Calculated properties

According to MACE-MPA-0 (machine-learned potential), trigonal CoNiRuSi6 in P3m1, #156 (+3% (0001) biaxial strain) has a strain energy of 14.74 meV/atom and an average in-plane stress (σxx + σyy)/2 (tensile > 0) of 5.739 GPa.